Computed values

With PBE0-D3(BJ)//ωB97X-D3(BJ), we obtain for the dissociation of PH(CF₃) into P(CF₃) and H in the gas phase (remark: not checked against measurements) a ΔE_diss(0 K) of 3.20 eV. Calculations on an O atom (neighbours Ga at 1.90 Å (which has 5 O), In at 2.16 Å (5 O), In at 2.17 Å (6 O); 3.92 Å from the defect) at an O vacancy (charge 0; the missing O was bonded to 1 In and 2 Ga; nearest metals Ga at 1.4 Å, Ga at 1.7 Å, In at 2.3 Å, Ga at 3.5 Å and Zn at 3.6 Å) in amorphous In-Ga-Zn oxide (In:Ga:Zn = 2:3:1) with LAK ΔSCF on r2SCAN geometries (remark: not checked against measurements; a learned potential made the glass) yield a ΔBE(O 1s) relative to the O mean in the defect-free film of -0.39 eV. With ωB97M-V/C-PCM//B3LYP-D4 with no outer waters, we obtain for the formation of [Ru(NH₂OH)₂(H₂O)₄]²⁺ from [Ru(NH₂OH)(H₂O)₅]²⁺ and NH₂OH in aqueous solution with release of H₂O (ligand, in any protonation state: hydroxylamine) (remark: the same calculation in ωB97M-V/SMD missed its lab check) a log10 of the association constant at 25 °C of 7.6. With RPBE//rev-vdW-DF2, we obtain for surface decomposition of SiFCH₃* to SiCH₃* + F* on the Si termination of TaSi₂(10-12) (remark: not checked against measurements) a reaction energy E_rxn, non-interacting separate adsorbates of -0.29 eV. Calculations on the reaction SnH2* → SnH* + H* (decomposition of an adsorbed fragment; the group's H moves to a surface Si atom that is bonded to its site) bridging neighbouring atoms of two dimers in one row (Si and Si) on (001)-(2×1) surface of Si, clean away from the reaction site (2.36 nm² surface cell) with transition-state theory on RPBE//r2SCAN+rVV10 (remark: r2SCAN+rVV10 missed its lab check on barriers; a state with two lone dangling bonds may have a lower, spin-polarized form) yield a decadic logarithm of the kinetic constant for passing over the barrier, k in s⁻¹, at 400 °C of 10.4, a decadic logarithm of the kinetic constant for passing over the barrier, k in s⁻¹, at 600 °C of 11.0, a decadic logarithm of the kinetic constant for passing over the barrier, k in s⁻¹, at 800 °C of 11.3 and a decadic logarithm of the kinetic constant for passing over the barrier, k in s⁻¹, at 1000 °C of 11.6. Calculations on the reaction cyclo[C(C(CH)(CH3))CHCHC(CH2)CHCH]* → cyclo[C(C(C)(CH3))CHCHC(CH2)CHCH]* + H* on Ru(10-11) with rev-vdW-DF2 (remark: this method missed its lab check) yield an Ea from the adsorbed reactant of 0.42 eV. With r2SCAN-D4//ωB97X-D3(BJ), we obtain for the gas-phase dissociative ionization e⁻ + BH2(NMe2) → BH(NMe2)⁺ + H + 2 e⁻ (remark: not checked against measurements) a thermochemical threshold at 0 K of 10.85 eV. Calculations on substitutional hydrogen on the carbon site in 3C-SiC (q = +1, H relaxed off-site to a vacancy–interstitial-like geometry, no electron–phonon scattering, defect density 1e20 cm⁻³) with r2SCAN + T-matrix and Boltzmann transport (remark: this method missed its lab check on dopants that give free carriers; may not be converged in the phonon mesh) yield a lattice thermal conductivity at 300 K with defect scattering from the mass difference only of 480 W/m-K. With r2SCAN meta-GGA, we obtain for polar orthorhombic (Pca21) ZrO2 with uncompensated vacancies on 1.56% of the O sites (stress-free, Zr32O63 cell, uniform polarization reversal through the tetragonal structure) (remark: the same calculation in r2SCAN+rVV10 missed its lab check; real films switch at far lower fields) an intrinsic coercive field for forward switching, from the steepest slope of the energy path of 10.3 MV/cm and an intrinsic Ec from the steepest slope of the path (backward) of 10.3 MV/cm. Calculations on an In atom (bonded to 5 O; 2.52 Å from the defect) at an O vacancy holding two H (charge +2; as one H on metal and a hydroxyl; the missing O was bonded to 2 In and 2 Zn; nearest metals Zn at 1.9 Å, In at 2.2 Å, In at 2.2 Å, Zn at 2.6 Å and Zn at 3.5 Å) in amorphous indium gallium zinc oxide with an atomic ratio of In:Ga:Zn = 2:1:1 with r2SCAN meta-GGA (remark: such values missed their lab check, which had only other elements; a learned potential made the glass) yield an indium-115 quadrupolar coupling C_Q of -113 MHz and a η (EFG) of 0.28. With r2SCAN-D4//PBE0-D3(BJ), we obtain for the gas-phase reaction Se(OtBu)2 + NH3 → Se(NH2)(OtBu) + tBuOH (remark: not checked against measurements) a ΔrH(298 K) of 0.2 kJ/mol. With r2SCAN+rVV10, we obtain for the reaction [C4H9O3P]H* + HfCp(NMe2)3 → [C4H9O3P]Hf(C5H5)(NMe2)2* + HNMe2 (HfCp(NMe2)3 = (cyclopentadienyl)tris(dimethylamido)hafnium) at a full inhibitor layer of butylphosphonic acid (bound by BuPO3H2 + OH* → PC4H10O3* + H2O; 3.4 per nm²) on amorphous SiO₂ with 4.1 OH per 100 Å² of surface (1.45 nm² supercell) (remark: not checked against measurements; one patch of a glass that a learned potential made; the slab has a lower form) a reaction energy to the adsorbed products, relative to the separated reactants of -2.02 eV and an E(separated products) − E(separated reactants) of -1.52 eV. With rev-vdW-DF2, we obtain for the NH₂ adlayer on the Si-terminated Mo₃Si(110) surface (surface cell area 1.35 nm²) (remark: the surface itself rearranges) an eΦ at an adsorbate coverage of 11.8 per nm² of 2.37 eV, a layer-averaged Bader charge of the adsorbates at a surface density of 11.8 nm⁻² of -0.70 e, an eΦ at an adsorbate coverage of 14.8 per nm² of 2.54 eV and a layer-averaged Bader charge of the adsorbates at a surface density of 14.8 nm⁻² of -0.77 e. Calculations on a Zn atom (bonded to 3 O; to 4 O without the defect; 1.80 Å from the defect) at an O vacancy (charge +2; the missing O was bonded to 1 In, 1 Ga and 1 Zn; nearest metals Ga at 1.8 Å, Zn at 1.8 Å, In at 2.2 Å, Zn at 2.8 Å and Zn at 3.3 Å) in amorphous InGaZnO4 of low density (5.53 g/cm³) with LAK on r2SCAN geometries (remark: such values missed their lab check; a learned potential made the glass) yield a ⁶⁷Zn quadrupole coupling constant (C_Q) of 56.3 MHz. Calculations on an O atom (bonded to 2 Si at 1.62 to 1.63 Å with an angle of 149°; 5.1 Å into the amorphous SiO2 from the interface) in a stack of model structure 2 for the SiO₂-on-Si(001) system with PBEsol ΔSCF on HSE06 geometries (remark: atoms' shifts narrowly missed their lab check; one small model of the interface) yield an O 1s CLS vs. mean BE inside a-SiO₂ of 0.04 eV, an O 1s BE shift due to initial-state effects, relative to the average BE inside the a-SiO₂ layer of 0.12 eV and an O 1s final-state shift vs. the mean BE inside the a-SiO₂ layer of -0.08 eV. Calculations on substitutional arsenic on the silicon site in C1 N4 Si2 [Aea2] (μ_As − μ_As(elemental) = 0 eV, μ_Si − μ_Si(elemental) = -2.98 eV) with r2SCAN with HSE06 band edges (remark: the host itself is unstable; the chemical potentials are unsure; not checked against measurements) yield a formation energy at the VBM for charge state +1 of -0.08 eV, a formation energy at the VBM for charge state -1 of 4.99 eV and a defect formation enthalpy with the Fermi energy at midgap of 2.10 eV. Calculations on polar orthorhombic (Pca21) HfO2 with La on 6.25% of the cation sites and Nb on 6.25% of the cation sites ((001) film at -2% biaxial strain, one quasi-random Hf28La2Nb2O64 cell, single domain, axis 1 the long one and 3 along the polarization as counted from fluorite) with r2SCAN+rVV10 (remark: not checked against measurements) yield an effective piezoelectric coefficient d33,f of a clamped film along the film normal of -2.50 pm/V. With r2SCAN meta-GGA, we obtain for an H atom (neighbours Zn at 1.66 Å (which has 3 O), Zn at 1.78 Å (3 O), Zn at 2.01 Å (2 O); nearest O at 2.77 and 2.79 Å) at an O vacancy holding one H (charge -1; as H on metal; the missing O was bonded to 1 Ga and 3 Zn; nearest metals Zn at 1.4 Å, Zn at 1.9 Å, Zn at 2.0 Å, Ga at 2.3 Å and Zn at 3.3 Å) in amorphous gallium-zinc oxide (1:5 Ga:Zn) (remark: such values missed their lab check, which had only other elements; a learned potential made the glass; it may ionize in a larger cell; metals trap two of the electrons, and in HSE06 such forms are almost never as stable as charge +1) a quadrupolar coupling C_Q(²H) of 0.053 MHz and a η (EFG) of 0.52. Calculations on the reaction Si-CH3 + NH3 → Si-NH2 + CH4 of one molecule with one Si-CH3 bond in porous OSG (SiCOH) with CH3/Si = 2/3 (Si₂₇C₁₈O₄₅H₅₄ cell) (at one 1.84 Å bond picked for a low transition state and for a low product, with the attacked Si bonded to 3 O and 1 C, and the leaving C to 3 H and 1 Si at angles of 111°, 111° and 111° to the bond, in the product) with r2SCAN+rVV10 (remark: the glass is a bond-switching model) yield a Si–N_mol distance at the attacked Si of 1.70 Å. Calculations on (110) cleavage of As1 Ga1 [F-43m] (cleaved between atomic layers 2.00 Å apart, each surface terminated by both Ga and As) with r2SCAN+rVV10 on r2SCAN geometries (remark: not checked against measurements) yield a relaxed work of separation W_sep in the 1×1 surface cell (both surfaces combined) of 1.709 J m⁻², a rigid W_sep (both faces together, unrelaxed) of 2.77 J m⁻² and a rigid-block cohesive strength estimated at the separation of maximum traction in r2SCAN of 17.3 GPa. Calculations on aluminum in an interstitial position in beta-Si₃N₄ with r2SCAN meta-GGA (remark: the guest may have taken a host atom's site; may be far off, from a poor partition) yield a Bader charge of the Al atom in charge state 0 of 2.52 e and a Bader charge of the Al atom in charge state -1 of 2.52 e. Calculations on a Si dangling bond back-bonded to three C atoms near the Al₂O₃/4H-SiC(0001) interface (0.8 Å into the 4H-SiC from interface 1, the Si face, (0001), of 4H-SiC against Al2O3, total charge 0, reaction: Si• + HF → Si-F + H) with LC-ωPBE (remark: one path at one site in one model; not checked against measurements) yield an EIS relative to neutral DB + HF(g) of -0.27 eV, a final-state energy, EFS, with the bare neutral dangling bond and HF in the gas phase as the energy zero of -0.13 eV and a reaction energy for infinitely separated reactants and products of -0.76 eV. Calculations on H2 adsorbed on Si-terminated PtSi(011) (axes b < a < c) with detailed balance with unit sticking on rev-vdW-DF2 (remark: this method missed its lab check on binding energies) yield a log10 k_des (s⁻¹) at 200 °C of 11.8, a log10 k_des (s⁻¹) at 300 °C of 11.7 and a log10 k_des (s⁻¹) at 400 °C of 11.6. Calculations on Mg on Al's site in Al3Zr [I4/mmm] (the 4c Al site, D023 structure) with r2SCAN meta-GGA (remark: not checked against measurements) yield a formation energy above that of the most favorable Mg site, at the Al-rich extreme where the formation energy of a native defect falls to zero of 1.33 eV, a formation energy above that of the most favorable Mg site, at the Zr-rich extreme where the formation energy of a native defect falls to zero of 0.17 eV and a formation energy relative to the most stable Mg site, at the midpoint of the chemical potential range of 0.17 eV.